| Compound | Symmetry | Case | Functional | Remark | Result |
|---|---|---|---|---|---|
| MnGeS₃ | #2 | - | r2SCAN+rVV10 | - | theoretical electronic band gap 0.83 eV |
| Mg₄NiO₅ | #87 | - | DFT (r2SCAN) | - | G 129 GPa; Young modulus 310 GPa |
| Ta₂MoO₇ | #14 | - | r2SCAN+U+rVV10 | the magnetic order is undecided | highest magnetic moment on any atom 1.25 Bohr magnetons; magnetisation μ_0M 0.20 T; absolute value of the spin polarization at E_F 100 %; E(lowest non-FM order) − E(FM) 0.0 meV per magnetic atom |
| K₂LiMnH₆ | #225 | - | DFT (r2SCAN) | - | formation energy from the elements -0.24 eV per atom |
| Sr₂Ti₂RuN₅ | #71 | (010) face | DFT (r2SCAN) | - | E_vac − E_F 3.21 eV |
| Mg2SnPBr3 | P-3m1 | - | r2SCAN+rVV10 | - | mass per unit volume 3.84 g cm⁻³; decomposition energy ΔE_d (compound minus competing phases) 117 meV per atom; cohesive energy per atom 3.25 eV per atom; DOS at the Fermi level 0.12 per eV per atom |
| Mo5O14Cl2 | Cm | - | DFT (r2SCAN) | - | G 21 GPa; Young modulus 50 GPa |
| Fe5AgSe2 | Cmcm | - | r2SCAN+rVV10 | - | magnetic moment per atom 0.00 μB per atom |